Computed values

gaseous Ti(NMe2)2(OH), name: bis(dimethylamido)(hydroxo)titanium / binary-encounter-Bethe (BEB) theory on Hartree-Fock orbitals with an ωB97M-V threshold (remark: not checked against measurements) / total ionization cross section at an incident electron energy of 8 eV 0.157 Å² / total ionization cross section at an incident electron energy of 10 eV 0.573 Å² / total ionization cross section at an incident electron energy of 12 eV 1.31 Å²